Calculated properties

Crystal & Symmetry & Case & Theory & Remark & Result \\
\hline
LaY2ScIn4 & R-3m & (11-20)-oriented surface, 13.1-Å-thick slab & DFT-LDA & doubtful: it includes the strain energy of another functional's geometry & surface energy γ 1.07 J m⁻² \\
pyrite-type ZnO2 & - & (1 1 0)-oriented surface, 6.9-Å-thick slab & HSE06 hybrid DFT & - & E_vac − E_VBM 6.62 eV \\
PbCd3Se2Te2 & Amm2 & (0 1 0)-oriented surface, 10.1-Å-thick slab & r2SCAN meta-GGA & - & E_vac − E_VBM 5.41 eV \\
Ta3Cu & Pm-3n & substitutional Zr impurity at the Ta site (Zr_{Ta}), 1-in-24 replacement & r2SCAN meta-GGA & - & lattice constant a 5.111 angstrom; average distance from the dopant site to its 14 nearest neighbors 3.006 angstrom; relative change in volume per atom 0.755 % \\
Hf2CoSn & P21/m & (0 1 0)-oriented surface, 7.2-Å-thick slab & HSE06 hybrid DFT & doubtful: it includes the strain energy of another functional's geometry & surface energy γ 1.72 J m⁻² \\
CaNiSb2 & P4/nmm & - & HSE06 hybrid DFT & - & calculated band gap 0.00 eV \\
Ga3Al2PAs4 & Cm & (010) surface, 4.0 Å film & r²SCAN+D3(BJ)-ATM & - & surface energy γ 0.75 J m⁻² \\
Pt3Cu2 & R-3m & (10-11) surface, 9.4 Å film & r²SCAN+SOC & doubtful: it includes the strain energy of another functional's geometry & surface energy γ 2.04 J m⁻² \\
CrIr2 & Cmcm & - & DFT (PBEsol) & - & DOS within ~0.2 eV of E_F 0.699 states/eV per atom; isotropic shear modulus μ (Hill approximation) 208.5 GPa; E_VRH 523.9 GPa; VRH Poisson's ratio 0.257; aggregate compressional wave velocity V_P 5.881 km s⁻¹; S-wave velocity of the polycrystalline material 3.366 km s⁻¹ \\
Ca5RhPd4 & P4/mmm & (110) surface, 9.9 Å film & rev-vdW-DF2 & - & electron work function 3.31 eV \\
Hf3Ge2 & P4/mbm & Au substituting for Hf (6-fold site), 1 in 18 & r²SCAN+D3(BJ)-ATM & - & energy of substitution 2.69 eV \\
CoTeO3 & Pnma & (0 0 1)-oriented surface, 5.3-Å-thick slab & r2SCAN meta-GGA & not the ground state & maximum local spin moment 2.546 μB \\